{"compound": "LaPd2Ge2", "space_group": "I4/mmm", "method": "r²SCAN", "volumetric mass density [g/cm³]": 8.42, "Fermi-level density of states [per eV per atom]": 0.51}
{"compound": "MgCl2·2H2O", "space_group": "C2/m", "method": "rev-vdW-DF2", "volumetric mass density [g/cm³]": 1.93, "decomposition energy ΔEd (compound minus competing phases) [meV/atom]": -3}
{"compound": "Ni7Pt5Ge6", "space_group": "Amm2", "system": "no spin", "method": "r²SCAN", "volumetric mass density [g/cm³]": 12.65, "crystal binding energy relative to isolated atoms [eV/atom]": 5.00, "Fermi-level density of states [per eV per atom]": 0.26}
{"compound": "alpha-uranium oxide tetrafluoride", "method": "r2SCAN+rVV10", "volumetric mass density [g/cm³]": 5.86, "decomposition energy ΔEd (compound minus competing phases) [meV/atom]": 28, "crystal binding energy relative to isolated atoms [eV/atom]": 5.52}
{"compound": "bismuth selenoiodide (BiSeI)", "space_group": "No. 62", "method": "r2SCAN+D4", "volumetric mass density [g/cm³]": 6.82, "decomposition energy ΔEd (compound minus competing phases) [meV/atom]": -15, "measured": "density = 7.16 g/cm³ (298 K, X-ray)"}
{"compound": "TiFeAs", "space_group": "No. 129", "method": "r²SCAN", "volumetric mass density [g/cm³]": 6.90, "decomposition energy ΔEd (compound minus competing phases) [meV/atom]": 26, "crystal binding energy relative to isolated atoms [eV/atom]": 4.75, "Fermi-level density of states [per eV per atom]": 0.26}
{"compound": "La3W2N7", "space_group": "Fmm2", "method": "PBE", "volumetric mass density [g/cm³]": 8.67, "crystal binding energy relative to isolated atoms [eV/atom]": 6.61}
{"compound": "pyrochlore lutetium stannate", "method": "r²SCAN", "volumetric mass density [g/cm³]": 8.50, "decomposition energy ΔEd (compound minus competing phases) [meV/atom]": -18, "crystal binding energy relative to isolated atoms [eV/atom]": 5.98}
{"compound": "Cu4Mg5S7", "space_group": "P-3m1", "method": "r²SCAN", "volumetric mass density [g/cm³]": 3.84, "decomposition energy ΔEd (compound minus competing phases) [meV/atom]": 40, "crystal binding energy relative to isolated atoms [eV/atom]": 3.89}
{"compound": "zinc metaphosphate (ZnP2O6)", "space_group": "No. 15", "method": "PBE", "volumetric mass density [g/cm³]": 3.40, "decomposition energy ΔEd (compound minus competing phases) [meV/atom]": 14, "crystal binding energy relative to isolated atoms [eV/atom]": 4.97, "measured": "ZnP2O6 (amorphous): density = 2.88 g/cm³ (melt-quenched glass)"}
{"compound": "Rh2ZnAl", "space_group": "No. 123", "method": "r²SCAN", "volumetric mass density [g/cm³]": 9.37, "decomposition energy ΔEd (compound minus competing phases) [meV/atom]": -10, "crystal binding energy relative to isolated atoms [eV/atom]": 4.84, "Fermi-level density of states [per eV per atom]": 0.27}
{"compound": "LiGaTe2", "space_group": "Pna21", "method": "r2SCAN+D4", "volumetric mass density [g/cm³]": 4.64, "decomposition energy ΔEd (compound minus competing phases) [meV/atom]": -20}